DFT results

DFT (LDA) gives a silver-for-chromium substitution in C11b AlCr<sub>2</sub> (No. 139) (1/18 substitution) a near-Fermi-level density of states (DOS, window half-width ≈ 0.4 eV) of 0.752 states/eV per atom.

DFT (PBEsol) predicts that a silver-for-vanadium substitution in D022 vanadium trialuminide (1/9 substitution) has a near-Fermi-level density of states (DOS, window half-width ≈ 0.4 eV) of 0.365 states/eV per atom.

DFT (r2SCAN) predicts that In substituting for Mo in MoP2 (Cmc21) (12.5% In) has a near-Fermi-level density of states (DOS, window half-width ≈ 0.4 eV) of 0.245 states/eV per atom.

rMS-RPBEl gives AgMoCaSrO<sub>6</sub> (No. 8) a near-Fermi-level density of states (DOS, window half-width ≈ 0.4 eV) of 0.225 states/eV per atom.

DFT (r2SCAN) gives a neutral C vacancy in Hf2Rh6C (Fm-3m) (36-atom cell) a near-Fermi-level density of states (DOS, window half-width ≈ 0.4 eV) of 0.601 states/eV per atom.

hybrid DFT (HSE06) gives a mercury-for-indium substitution in InNi<sub>2</sub>Lu<sub>2</sub> (No. 127) (1/6 substitution) a near-Fermi-level density of states (DOS, window half-width ≈ 0.4 eV) of 0.438 states/eV per atom.

DFT (r2SCAN) predicts that a neutral Co-on-Ni antisite in IrCoNi2Al4 (R-3m) (32-atom cell) has a near-Fermi-level density of states (DOS, window half-width ≈ 0.4 eV) of 0.303 states/eV per atom, a degree of spin polarisation around E<sub>F</sub> of -4.19 %, a total magnetic moment per cell of 8.205 μ_B and a largest single-site spin moment (m<sub>max</sub>) of 1.282 μ_B.

hybrid DFT (HSE06) gives a boron-for-carbon substitution (site 2 of 7) in NbHf<sub>5</sub>TiC<sub>7</sub> (No. 8) (1/21 substitution) a near-Fermi-level density of states (DOS, window half-width ≈ 0.4 eV) of 0.139 states/eV per atom.